DFT results

According to r²SCAN+rVV10//rev-vdW-DF2, HI* decomposition into H* + I* on cobalt/silicon-terminated CoSi(100) with 6.0 I per nm² already adsorbed (lateral cell area: 1.17 nm²) (remark: the same calculation in rev-vdW-DF2 missed its lab check on clean surfaces' barriers; the slab's lower magnetic state isn't used; it binds differently on the clean surface; the clean surface's value is doubtful) has a difference in gas-referenced transition-state energy between the covered and clean surfaces (covered − clean) of 1.11 eV.